r2SCAN meta-GGA predicts that an O atom (bonded to 2 In and 1 Zn; 2.58 Å from the defect) at an O vacancy holding two H (charge 0; as two H on metals; the missing O was bonded to 3 In; nearest metals In at 2.0 Å, In at 2.1 Å, In at 2.2 Å, In at 3.3 Å and Zn at 3.3 Å) in amorphous In-Zn-O with In:Zn = 5:1 (remark: such values missed their lab check; a learned potential made the glass) has a quadrupole coupling C_Q of ¹⁷O of 4.63 MHz and a field-gradient asymmetry η of 0.38.